Simulation summary

1. LaLi₃As₂ (P3̄m1), (011̄2) surface plane, terminated by As over Li: DFT-r2SCAN isotropic part of the surface stress tensor (positive for tension) 0.2 N/m
2. bismuth disulfide (BiS₂) (C2/m), (311) surface plane, terminated by S over S and Bi: r2SCAN+rVV10 isotropic part of the surface stress tensor (positive for tension) 0.0 N/m
3. In₂GeSe₄ (C2/m), (110) surface plane, terminated by Se over In: r2SCAN+rVV10 isotropic part of the surface stress tensor (positive for tension) -0.3 N/m
4. Al₃Dy₂Si₂ (C2/m), (010) surface plane, terminated by Al3Dy2Si2 over Al3Dy2Si2: DFT-r2SCAN isotropic part of the surface stress tensor (positive for tension) 2.3 N/m
5. rock-salt tin selenide, (100) surface plane, terminated by SnSe over SnSe: r2SCAN+rVV10 isotropic part of the surface stress tensor (positive for tension) 0.1 N/m
6. protactinium dicarbide (PaC₂) (I4/mmm), (101) surface plane, terminated by a half layer of Pa over C: DFT-r2SCAN isotropic part of the surface stress tensor (positive for tension) -0.5 N/m
7. PdNb₂Se₆ (C2/m), (401̄) surface plane, terminated by Se over Se, Nb, Se and Pd: r2SCAN+rVV10 isotropic part of the surface stress tensor (positive for tension) 0.5 N/m
8. cesium nonachlorodithallate(III) (Cs₃Tl₂Cl₉) (R3̄c), (112̄0) surface plane, terminated by 2 Cl over 2 Cs: r2SCAN+rVV10 isotropic part of the surface stress tensor (positive for tension) 0.0 N/m